Calculated properties

PBEsol ΔSCF on r2SCAN+rVV10 geometries gives a surface Ru atom (bonded to 2 H and 9 Ru, and to O of the adsorbate; level with the adsorbate-free surface's top heavy atom; one of 2 alike) beside intact adsorbed O3 on Ru(0001), with a full layer of H in fcc hollows (coverage 0.99 per nm²) (remark: at best metastable, as a reacted form is lower; a bond of the surface opens) a Ru 3d5/2 binding energy (referenced to the Fermi level, calibrated to one measured line) of 279.84 eV and a Ru 3d5/2 CLS relative to the substrate component of -0.15 eV.